First-principles data

1. ordered Cs<sub>0.5</sub>K<sub>0.5</sub>CaSb (P4mm, No. 99): DD-r2SCANH theoretical smallest direct gap 2.599 eV
2. PtBaCs<sub>2</sub>O<sub>4</sub> (I-4m2, No. 119): DFT (PBEsol) (remark: without LO-TO splitting) highest-frequency Γ mode without LO–TO splitting 681 cm-1
3. V5Fe (Cmmm): MACE-MPA-0 (machine-learned potential) bulk modulus 221 GPa
4. Ga<sub>3</sub>Rh<sub>6</sub>ZrHf<sub>2</sub> (Immm, No. 71): HSE06 hybrid DFT density of states within about 0.4 eV of the Fermi energy 0.221 states/eV per atom, enthalpy of mixing ΔH<sub>mix</sub> from the I4/mmm end members HfRh<sub>2</sub>Ga and ZrRh<sub>2</sub>Ga -0.108 meV atom⁻¹
5. IrAl2 (Fm-3m): N12-SX density of states within about 0.2 eV of the Fermi energy 0.334 states/eV per atom, ⟨v<sub>F</sub>⟩ 10.92 10⁵ m/s
6. TiGe<sub>2</sub>C<sub>3</sub> (P6<sub>3</sub>mc, No. 186): PET-MAD-S 1.6+D3(BJ) (machine-learned potential) (remark: without LO-TO splitting) highest-frequency Γ mode without LO–TO splitting 743 cm-1
7. CdMg2S2Se (Cmc21): r2SCAN+D4+SOC theoretical band gap E<sub>g</sub> 2.89 eV
8. SnHgCuNaSe<sub>4</sub> (I-4, No. 82), -2.4% (110) biaxial strain: r2SCAN+rVV10 theoretical smallest direct gap 0.220 eV